Pca2₁ ZrO2 with La on 6.25% and Ta on 6.25% of the cation sites, one Zr28La2Ta2O64 quasi-random supercell as a single-domain (001) film, equibiaxial strain of +2%, Voigt axes set with 1 on the long axis and 3 on the polarization vector counted from the fluorite structure / r2SCAN (remark: not checked against measurements) / C44 69 GPa / C55 33 GPa / C66 75 GPa
gas-phase dissociative electron attachment e⁻ + SnMe2(OH) → SnMe(OH)⁻ + CH3 / r²SCAN-D4//ωB97X-D3(BJ) (remark: not checked against measurements) / thermochemical threshold at 0 K 0.49 eV
amorphous Ta2O5 with 4.7 OH per nm², carrying the product of O-H* + Ru(dmbd)(CO)3 → O-Ru(CO)3(dmbd·H)*, reaction Ru(CO)3(dmbd·H)* + H2 → RuH(CO)3(dmbd·H)* + H* (with that H on an atom that held the fragment), 1.27 nm² slab cell, gas phase at 10 Pa / transition-state theory on r²SCAN+rVV10 (remark: not checked against measurements; a by-product's leaving isn't counted; a product has no bond to the surface, and might desorb; one patch of a glass that a learned potential made; other bonds change too; the precursor's own reaction is doubtful; the product can fall back, so it assumes a further step that takes 1 s; the saddle may be that of another motion; the slab has a lower form; with estimated vibrations) / log10 of the site-normalised net rate (s⁻¹) at 150 °C, parallel reactions not considered -11.0 / log10 of the site-normalised net rate (s⁻¹) at 250 °C, parallel reactions not considered -11.0 / log10 of the site-normalised net rate (s⁻¹) at 350 °C, parallel reactions not considered -11.0 / log10 of the site-normalised net rate (s⁻¹) at 450 °C, parallel reactions not considered -11.0
wurtzite zinc(II) oxide, gallium–vacancy defect pair (Ga_{Zn}–Va_{Zn}), charge 0, spin 1/2, about C1 symmetry, nucleus: Zn with 4 O at 1.92 to 2.01 Å, 2.01 Å from the atom with the most spin / DD-PBE0 on HSE06 geometries / ⁶⁷Zn quadrupolar coupling constant C_Q 16.7 MHz / Voronoi spin population of the atom 0.009 electrons
amorphous In-Zn mixed oxide with a molar In-to-Zn ratio of 1:5, O atom (bonded to 1 In and 3 Zn; 3.15 Å from the defect) at an O vacancy holding one H (charge +1; as H on metal; the missing O was bonded to 4 Zn; nearest metals Zn at 1.8 Å, Zn at 1.8 Å, Zn at 2.4 Å, Zn at 2.9 Å and Zn at 3.1 Å) / r2SCAN (remark: not checked against measurements; a learned potential made the glass; without the cell's charged background, about 0.2 eV higher per unit of positive charge; with the core hole its sign may differ) / O 1s BE shift (initial state only) vs. mean O BE of the defect-free film -0.37 eV / O 1s BE shift (initial state only, same atom, defective minus pristine) -0.26 eV
dissociative electron capture by gaseous GaCl2(OCH2CF3) to give GaCl(OCH2CF3)⁻ and atomic chlorine / PBE0-D3(BJ)//ωB97X-D3(BJ) (remark: not checked against measurements) / thermochemical threshold at 0 K 1.09 eV
cobalt aluminide (Pm-3m), isolated [110] wire in vacuum, 0.85 nm in diameter,, Al10Co10 per period, 20 atoms in total / RPBE on rescaled PBEsol geometries (remark: this method missed its lab check on elements' work functions) / workfunction ϕ 4.21 eV
Zn in place of one Ni atom 4.0 Å below the ferromagnetic Ni(111) surface / r²SCAN+rVV10 on rescaled rev-vdW-DF2 geometries (remark: the same calculation in rev-vdW-DF2 missed its lab check on pure metals) / Zn-on-Ni substitutional formation energy E_form with chemical potentials from the elemental solids (Ni ferromagnetic) -0.35 eV
interstitial H near the interface of HfO2 on Si(001), 0.3 Å into the Si from interface 1, the upper (001) face of Si against HfO2, bonded to 1 O at charge +1, bonded to 2 Hf at charge -1 / HISS (remark: one site in one model; a lower state of another sort isn't counted; its depth differs with its charge; the same calculation in HSE06 missed its lab check) / spacing of the (q/q−1) and (q+1/q) charge transition levels, U_eff = ε(q/q−1) − ε(q+1/q), at q = 0 -3.60 eV
reaction [TiCl(H2O)5]³⁺ + Cl⁻ ⇌ [TiCl2(H2O)4]²⁺ + H2O in aqueous solution / LC-ωPBE-D3(BJ)/SMD//B3LYP-D4 with no outer waters (remark: the same calculation in ωB97M-V/SMD missed its lab check; the method's mean absolute error on like measurements is 8.8 log units) / log stability constant (log₁₀ K) at 25 °C 17.4
Ta at the Σ7 (321)[-111] symmetric tilt grain boundary in bcc Mo, one solute atom per 0.93 nm² / RPBE (remark: only its sign in r2SCAN was checked against measurements) / Rice-Wang change in work of separation per solute atom, solute at its most stable site on either fracture surface (negative if embrittling) 0.19 eV
H solute atom at the [1-10]-axis Σ11 symmetric tilt CSL boundary on the (113) plane of fcc Al, A = 0.93 nm² per solute / r2SCAN (remark: only its sign was checked against measurements) / Rice-Wang ΔW_sep per solute, no solute migration to a better surface site after cleavage (< 0 embrittling) -0.46 eV / work of separation with solute minus that without, per area (solute not moved to another surface site after cleavage) -0.08 J/m²